Calculated properties

Al1 Pd2 Pt1 in P4/mmm by PBEsol (remark: without LO-TO splitting) -> top zone-centre optical mode 337 cm⁻¹
Cd1 Se1 Te2 Zn2 in P2 by Stillinger-Weber (force field) (remark: doubtful: it relaxed to a cell whose proportions differ from the given one's by over 8%; without LO-TO splitting) -> top zone-centre optical mode 268 cm⁻¹